Computed values

Br adsorbed on clean NiAl(110), coverage 13.0 nm⁻², 0.92 nm² cell by r²SCAN+rVV10 (remark: a rebuilt layer, which a real surface needn't reach; from a provisional projection) => average ICOHP of the Br-Al bonds for added Br coordinated to 1 Al -6.66 eV, average Br–Al ICOBI of added Br atoms coordinated to 1 Al 0.96